First-principles data

With WC, we obtain for YCu₃AsP in P3m1, No. 156 (1 + 1 superlattice) a density of states within about 0.4 eV of the Fermi level of 0.114 states/eV per atom.